Formula & Case & Theory & Remark & Bond dissociation energy at 0 K [eV] \\
\hline
gas-phase PF$_4$ fragmenting into PF$_3$ and atomic fluorine & - & r2SCAN-D4//ωB97X-D3(BJ) & not checked against measurements & 2.72 \\
the gas-phase dissociation MgCp(SH) → Mg(SH) + Cp & - & r2SCAN-D4//ωB97X-D3(BJ) & not checked against measurements & 3.43 \\
gas-phase SiH$_2$BrI fragmenting into SiH$_2$I and atomic bromine & - & B2GP-PLYP-D3(BJ)//ωB97X-D3(BJ) & not checked against measurements & 3.81 \\
gas-phase dissociation PH(NMe2) → P(NMe2) + H & - & r2SCAN-D4//ωB97X-D3(BJ) & not checked against measurements & 3.18 \\
gas-phase dissociation SnH2Me → SnH2 + CH3 & - & B2GP-PLYP-D3(BJ)//ωB97X-D3(BJ) & not checked against measurements & 1.67 \\
gas-phase dissociation Ti(MeCp)I3 → Ti(MeCp)I2 + I & - & r2SCAN-D4//ωB97X-D3(BJ) & not checked against measurements & 2.44 \\
gas-phase GeBrI fragmenting into GeBr and atomic iodine & - & r2SCAN-D4//ωB97X-D3(BJ) & not checked against measurements & 2.80 \\
gas-phase SiHFBrI fragmenting into SiHFBr and atomic iodine & - & r2SCAN-D4//ωB97X-D3(BJ) & not checked against measurements & 3.12 \\
gas-phase dissociation dmap → (CH3)2NCH2C(O)CH3 + H & parent molecule: 1-dimethylamino-2-propoxyl radical & PBE0-D3(BJ)//ωB97X-D3(BJ) & not checked against measurements & 0.76 \\
gas-phase TaClBr fragmenting into TaCl and atomic bromine & - & CCSD(T)//ωB97X-D3(BJ) & not checked against measurements; includes a large, rough spin-orbit shift; a ground state's spin is unsure & 4.33 \\
gas-phase InClBr fragmenting into InBr and atomic chlorine & - & CCSD(T)//ωB97X-D3(BJ) & not checked against measurements & 1.83 \\
fragmentation of RhI into rhodium and iodine atoms in the vapor phase & - & ωB97M-V//ωB97X-D3(BJ) & not checked against measurements; includes a large, rough spin-orbit shift; a ground state's spin is unsure; an atom's spin-orbit lowering may be too small & 2.74 \\